DFT results

low-density a-InGaZnO₄ (ρ = 5.24 g/cm³), O atom (neighbours Ga at 1.81 Å (which has 4 O), Zn at 2.01 Å (4 O), In at 2.08 Å (5 O)), pristine structure from quench run 8, 1 eV line broadening, absolute energy scale set by the measured peak of ZnO; r²SCAN with half a core hole (remark: not checked against measurements; a learned potential made the glass); O K-edge absorption cross section at the 1st of 5 peaks: 1.05 Mb; X-ray absorption cross-section σ at the 2nd of 5 O K-edge peaks: 0.90 Mb; peak absorption cross section σ_peak at the oxygen K edge (3rd peak out of 5): 0.90 Mb; maximum cross-section of the 4th of 5 peaks in the O K-edge absorption spectrum: 0.64 Mb; maximum cross-section of the 5th of 5 peaks in the O K-edge absorption spectrum: 0.48 Mb
amorphous In-Ga oxide (In:Ga = 2:1), O atom (neighbours In at 2.08 Å (which has 5 O), In at 2.13 Å (6 O), In at 2.27 Å (6 O), In at 2.47 Å (7 O)), defect-free, quenched sample 8, 1 eV broadening, energy scale calibrated to ZnO's measured peak; r²SCAN with a full core hole (remark: not checked against measurements; a learned potential made the glass); O K-edge absorption cross section at the 1st of 3 peaks: 1.09 Mb; X-ray absorption cross-section σ at the 2nd of 3 O K-edge peaks: 0.74 Mb; peak absorption cross section σ_peak at the oxygen K edge (3rd peak out of 3): 0.38 Mb
amorphous In-Ga-O with In:Ga = 1:2, O atom (of a hydroxyl; neighbours Ga at 2.08 Å (which has 5 O), Ga at 2.13 Å (5 O), In at 2.20 Å (6 O); H at 1.000 Å; 1.0 Å from the defect) at interstitial H (charge +1; as a hydroxyl; nearest metals In at 2.5 Å, In at 2.5 Å, In at 2.7 Å, Ga at 2.7 Å and Ga at 2.7 Å), smeared by 1 eV, energy axis anchored to the peak position measured for ZnO; r²SCAN with a full core hole (remark: not checked against measurements; a learned potential made the glass); O K-edge absorption cross section at the 1st of 2 peaks: 0.96 Mb; X-ray absorption cross-section σ at the 2nd of 2 O K-edge peaks: 1.50 Mb
amorphous In-Zn-O with In:Zn = 1:5, O atom (neighbours Zn at 2.02 Å (which has 4 O), Zn at 2.03 Å (4 O), In at 2.10 Å (5 O), In at 2.23 Å (5 O)), pristine structure from quench run 4, 1 eV line broadening, absolute energy scale set by the measured peak of ZnO; r²SCAN with half a core hole (remark: not checked against measurements; a learned potential made the glass); O K-edge absorption cross section at the 1st of 4 peaks: 1.04 Mb; X-ray absorption cross-section σ at the 2nd of 4 O K-edge peaks: 0.90 Mb; peak absorption cross section σ_peak at the oxygen K edge (3rd peak out of 4): 0.62 Mb; maximum cross-section of the 4th of 4 peaks in the O K-edge absorption spectrum: 0.45 Mb
amorphous In-Ga-O with In:Ga = 3:1, O atom (neighbours Ga at 1.96 Å (which has 4 O), Ga at 1.97 Å (4 O), In at 2.17 Å (4 O); 2.24 Å from the defect) at an O vacancy (charge +2; the missing O was bonded to 3 In and 1 Ga; nearest metals Ga at 2.0 Å, In at 2.3 Å, In at 2.7 Å, In at 2.8 Å and In at 3.1 Å), smeared by 1 eV, energy axis anchored to the peak position measured for ZnO; LAK with a full core hole on r²SCAN geometries (remark: not checked against measurements; a learned potential made the glass); O K-edge absorption cross section at the 1st of 3 peaks: 1.17 Mb; X-ray absorption cross-section σ at the 2nd of 3 O K-edge peaks: 0.81 Mb; peak absorption cross section σ_peak at the oxygen K edge (3rd peak out of 3): 0.46 Mb
amorphous 1:4:1 indium-gallium-zinc oxide, O atom (neighbours Ga at 1.83 Å (which has 4 O), Ga at 1.89 Å (4 O), Ga at 1.92 Å (4 O); 2.22 Å from the defect) at an O vacancy (charge +2; the missing O was bonded to 3 Ga; nearest metals Ga at 2.0 Å, Ga at 2.1 Å, Ga at 2.2 Å, Ga at 2.9 Å and Ga at 3.5 Å), smeared by 1 eV, energy axis anchored to the peak position measured for ZnO; r²SCAN with half a core hole (remark: not checked against measurements; a learned potential made the glass; includes a lasting rearrangement of the glass); O K-edge absorption cross section at the 1st of 3 peaks: 1.28 Mb; X-ray absorption cross-section σ at the 2nd of 3 O K-edge peaks: 0.96 Mb; peak absorption cross section σ_peak at the oxygen K edge (3rd peak out of 3): 0.62 Mb
In₂O₃ (amorphous), O atom (neighbours In at 2.00 Å (which has 5 O), In at 2.08 Å (6 O), In at 2.11 Å (5 O)), pristine structure from quench run 7, 1 eV line broadening, absolute energy scale set by the measured peak of ZnO; r²SCAN with half a core hole (remark: not checked against measurements; a learned potential made the glass); O K-edge absorption cross section at the 1st of 3 peaks: 0.80 Mb; X-ray absorption cross-section σ at the 2nd of 3 O K-edge peaks: 1.09 Mb; peak absorption cross section σ_peak at the oxygen K edge (3rd peak out of 3): 0.78 Mb
amorphous In-Zn oxide (In:Zn = 1:2), O atom (neighbours Zn at 1.96 Å (which has 4 O), Zn at 2.01 Å (4 O), Zn at 2.02 Å (4 O), In at 2.13 Å (5 O)), defect-free, quenched sample 6, 1 eV broadening, energy scale calibrated to ZnO's measured peak; r²SCAN with half a core hole (remark: not checked against measurements; a learned potential made the glass); O K-edge absorption cross section at the 1st of 2 peaks: 1.14 Mb; X-ray absorption cross-section σ at the 2nd of 2 O K-edge peaks: 0.92 Mb
amorphous In-Ga-O with In:Ga = 1:1, O atom (neighbours In at 2.13 Å (which has 6 O), In at 2.14 Å (5 O), In at 2.16 Å (6 O)), pristine structure from quench run 5, 1 eV line broadening, absolute energy scale set by the measured peak of ZnO; r²SCAN with a full core hole (remark: not checked against measurements; a learned potential made the glass); O K-edge absorption cross section at the 1st of 3 peaks: 1.22 Mb; X-ray absorption cross-section σ at the 2nd of 3 O K-edge peaks: 0.88 Mb; peak absorption cross section σ_peak at the oxygen K edge (3rd peak out of 3): 0.69 Mb
amorphous 5:1:3 indium-gallium-zinc oxide, O atom (neighbours Ga at 1.79 Å (which has 4 O), Zn at 1.92 Å (5 O), In at 2.20 Å (6 O)), pristine structure from quench run 5, 1 eV line broadening, absolute energy scale set by the measured peak of ZnO; LAK with a full core hole on r²SCAN geometries (remark: not checked against measurements; a learned potential made the glass); O K-edge absorption cross section at the 1st of 3 peaks: 1.09 Mb; X-ray absorption cross-section σ at the 2nd of 3 O K-edge peaks: 0.68 Mb; peak absorption cross section σ_peak at the oxygen K edge (3rd peak out of 3): 0.41 Mb
amorphous 1:3:6 indium-gallium-zinc oxide, O atom (neighbours Ga at 1.84 Å (which has 4 O), Zn at 1.93 Å (4 O), In at 2.21 Å (6 O); 3.0 Å from the defect) at an O vacancy (charge +2; the missing O was bonded to 1 Ga and 3 Zn; nearest metals Zn at 2.0 Å, Zn at 2.0 Å, Ga at 2.2 Å, Zn at 2.8 Å and Ga at 3.0 Å), smeared by 1 eV, energy axis anchored to the peak position measured for ZnO; r²SCAN with half a core hole (remark: not checked against measurements; a learned potential made the glass; includes a lasting rearrangement of the glass); O K-edge absorption cross section at the 1st of 3 peaks: 0.94 Mb; X-ray absorption cross-section σ at the 2nd of 3 O K-edge peaks: 1.02 Mb; peak absorption cross section σ_peak at the oxygen K edge (3rd peak out of 3): 0.54 Mb
amorphous 2:3:1 indium-gallium-zinc oxide, O atom (neighbours Ga at 1.80 Å (which has 4 O), In at 2.09 Å (5 O), In at 2.15 Å (5 O); 3.24 Å from the defect) at an O vacancy (charge +2; the missing O was bonded to 2 Ga and 1 Zn; nearest metals Ga at 1.7 Å, Ga at 2.3 Å, Zn at 2.5 Å, Ga at 3.4 Å and Zn at 3.7 Å), smeared by 1 eV, energy axis anchored to the peak position measured for ZnO; LAK with a full core hole on r²SCAN geometries (remark: not checked against measurements; a learned potential made the glass; includes a lasting rearrangement of the glass); O K-edge absorption cross section at the 1st of 4 peaks: 0.94 Mb; X-ray absorption cross-section σ at the 2nd of 4 O K-edge peaks: 0.74 Mb; peak absorption cross section σ_peak at the oxygen K edge (3rd peak out of 4): 0.62 Mb; maximum cross-section of the 4th of 4 peaks in the O K-edge absorption spectrum: 0.42 Mb